## gaseous MoCp2Cl2, name: dichlorobis(cyclopentadienyl)molybdenum
binary-encounter-Bethe (BEB) theory on G0W0 levels//ωB97X-D3(BJ) results
remark: not checked against measurements
total electron-impact ionization cross section at 50 eV: 36.8 Å²
total electron-impact ionization cross section at 70 eV: 38.1 Å²
total electron-impact ionization cross section at 100 eV: 36.5 Å²
total electron-impact ionization cross section at 200 eV: 28.3 Å²
total electron-impact ionization cross section at 500 eV: 16.4 Å²
total electron-impact ionization cross section at 1000 eV: 9.85 Å²

## gaseous IrCp(CO)(PH3), name: carbonyl(cyclopentadienyl)(phosphine)iridium
binary-encounter-Bethe (BEB) theory on G0W0 levels//ωB97X-D3(BJ) results
remark: not checked against measurements
total electron-impact ionization cross section at 50 eV: 27.0 Å²
total electron-impact ionization cross section at 70 eV: 28.1 Å²
total electron-impact ionization cross section at 100 eV: 27.1 Å²
total electron-impact ionization cross section at 200 eV: 21.3 Å²
total electron-impact ionization cross section at 500 eV: 12.4 Å²
total electron-impact ionization cross section at 1000 eV: 7.53 Å²